Computed values

We ran r2SCAN (on a learned potential's structures, which DFT didn't relax again where its forces were small, with any size correction from that potential's own relaxations) on Al5Gd3O12 (space group Ia-3d) (ion: Cu, by: interstitial, directions: 1) and found that its migration barrier for interstitial Cu along the easiest path is 0.351 eV.

When O14P4Sn3 (space group P2_1/c) is calculated with DFT-HSE06, the volume is 15.0 Å³ per atom.

We ran r2SCAN+rVV10 on La4Bi2O (space group I4mm) (no spin) and found that its formation energy is -1.62 eV per atom.

When La2Te5 (space group Cmcm) is calculated with r2SCAN+rVV10, the bulk modulus is 47 GPa.

We ran DFT-r2SCAN on Ag2MgS4Sn (space group I-42m) (nonmagnetic calculation) and found that its density is 4.23 g/cm³ and its cohesive energy is 3.47 eV/atom.

We ran DFT-r2SCAN on Zr5Al3C (space group P63/mcm) and found that its magnetic moment is 0.00 μB per atom.

When Ca4O6Pd (space group R-3c) is calculated with DFT-r2SCAN, the bulk modulus is 120 GPa.

We ran DFT-HSE06 on BiO5PbV (space group C2/m) and found that its calculated least direct gap is 3.93 eV and its calculated band gap with spin-orbit coupling is 3.48 eV.

We ran DFT-r2SCAN on a (20-25) slab of FeIr3Sm2 (space group R-3m) and found that its work function is 3.38 eV.

We ran DFT-r2SCAN on cubic perovskite NbO3Sr (space group Pm-3m) and found that its formation energy is -3.09 eV per atom.

When a (11-20) slab of Bi6O12Se (space group R-3) is calculated with r2SCAN+rVV10, the semilocal electron affinity is 2.68 eV and the semilocal ionisation energy is 4.90 eV.

When Be7CaMg8Te16 (space group I-4) is calculated with HSEsol, the magnetic moment is 0.00 μB per atom.

We ran DFT-r2SCAN on an interstitial Se atom in AlCo2Si2 (space group P-3m1) and found that its change of the cell's net moment with one Se atom added is 0.00 μB.

When Bi23Ge2LuO40 (space group P1) is calculated with r2SCANh, the volume is 15.9 Å³ per atom.

When the (103) surface of Rh4In3Ga (space group P4/mmm) is calculated with DFT-r2SCAN, the surface energy is 1.32 J/m².

We ran r2SCAN+DMFT at 600 K with a fixed double counting, paramagnetic on Co4NiZr5 (space group P4/mmm) (double counting: fixed, kelvin: 600) and found that its paramagnet's gap by DMFT is 0.0 eV.